Calculated properties

Within r²SCAN+rVV10, interstitial N in GaAlSb$_{2}$ (space group P$\bar{4}$m2, tetragonal) (ordered phase of the alloy) is found to have a Bader charge of the N atom (defect charge +1) of -2.07 e, a Bader charge of the N atom (defect charge 0) of -2.07 e and a Bader charge of the N atom (defect charge -1) of -2.07 e.